DFT results

r2SCAN+rVV10 gives NpH3CPO5 [P-1] a shear modulus of 16 GPa and a modulus of elasticity of 41 GPa. HSE06 (on a learned potential's structures, which DFT didn't relax again where its forces were small, with any size correction from that potential's own relaxations, and in HSE06's lattice) predicts that beta-thorium orthosilicate has an Em (Cu_i, lowest-barrier path, HSE06) of 1.94 eV. r2SCAN+rVV10 gives SrZnB2O5 [C2] a net magnetization of 0.00 μB per atom. DD-RSH-CAM with spin-orbit coupling predicts that TlAgSe [Pnma] has an offset of the lowest direct gap above the band gap calculated with DD-RSH-CAM of 0.21 eV. DFT (r2SCAN) gives a neutral O vacancy (V_O) in KSrNb2O6 [Fm-3m] a net magnetic moment of the vacancy supercell relative to the pristine supercell of 1.18 μB. hybrid DFT (HSE06) predicts that Sr7CuRu8F48 [P1] has a calculated lowest direct bandgap of 2.06 eV. DFT (r2SCAN) gives the (101) face of SrPdCu [Imma] (another termination) a γ_surf of 0.76 J/m². DFT (r2SCAN) gives NaTbP2S6 [P-1] an atomic volume of 22.8 Å³/atom.